Computed values

| Formula | Case | Method | Remark | Result |
|---|---|---|---|---|
| CCN(ads) on NiAl(110) with Al/Ni termination | - | RPBE//rev-vdW-DF2 | the same calculation in rev-vdW-DF2 missed its lab check | reaction energy to form it from the gases CH$_4$, NH$_3$ and H$_2$ 5.02 eV |
| isolated slab with 5 metal-atom layers built from bulk P21/c Hf$_{0.5}$Zr$_{0.5}$O$_2$ in the (111) orientation | ordering: alternating Hf/Zr planes, added O (as peroxide): 1 per face per cell, cell area: 49 Å² | r2SCAN+rVV10 | not checked against measurements | mean bond length of peroxide O bound to 2 cations (at the face with the lower vacuum level) 2.26 Å; mean Bader charge of peroxide O bound to 2 cations (at the face with the lower vacuum level) -0.70 e |
| cyclo[CH(SiI$_3$)CHCHCHCH](ads) on Mo$_3$Si(110), Si-terminated | - | detailed balance with unit sticking on r2SCAN+rVV10//rev-vdW-DF2 | the same calculation in rev-vdW-DF2 missed its lab check on binding energies | log10(k$_d$/s⁻¹) for desorption at 200 °C -5.4; log10(k$_d$/s⁻¹) for desorption at 300 °C -1.3; log10(k$_d$/s⁻¹) for desorption at 400 °C 1.5 |
| Ta(110) (clean surface) | reaction HfCl4 → HfCl2* + Cl* + Cl* (in which further bonds part too), 1.23 nm² periodic slab, gas held at 10 Pa | transition-state theory on optB88-vdW//r2SCAN+rVV10 | r2SCAN+rVV10 missed its lab check on sticking probabilities; a higher saddle may lie on the way; other bonds change too | log k$_b$ (base 10, backward reaction, s⁻¹) at 250 °C 10.6 |